Simulation summary

* monoclinic Cd2Hg2SeTe3 (space group Pm, no. 6), bromine atom occupying a selenium lattice site, 25% Br: hybrid DFT (HSE06) computed maximum gap around the Fermi energy 0.276 eV, computed E_gap (HOMO-LUMO) 0.000 eV